Calculated properties

Within r²SCAN+rVV10, InBr₂F in C2/m, No. 12 is found to have a theoretical Eg of 3.20 eV.